DFT results

DD-PBE0 on HSE06 geometries gives the C-O pair (C_{N}–O_{N}) in hexagonal BN (at the measured lattice, charge +1, spin 1/2, about Cs symmetry, nucleus: B with 2 N at 1.43 to 1.44 Å and 1 C at 1.51 Å, 1.51 Å from the atom with the most spin) a ¹¹B isotropic HFCC of -19.5 MHz, a ¹¹B anisotropic hyperfine constant b (A∥ = a + 2b) of -1.83 MHz, a ¹¹B nuclear quadrupole coupling eQV_zz/h of 4.16 MHz and an integrated spin magnetization in the atom's Voronoi volume of 0.028 electrons.

PBEsol on HSE06 geometries predicts that the B-vacancy pair (B_{Si}–V_{Si}) in 3C-SiC (F-43m, cubic) (3C polytype, charge -1, spin 1, about Cs symmetry, nucleus: B with 4 C at 1.66 to 1.79 Å, part of the defect, 4.96 Å from the atom with the most spin) (remark: the ground state is unsure; may be spin-contaminated) has a ¹¹B isotropic HFCC of 2.23 MHz, a ¹¹B anisotropic hyperfine constant b (A∥ = a + 2b) of -0.25 MHz and an integrated spin magnetization in the atom's Voronoi volume of 0.001 electrons.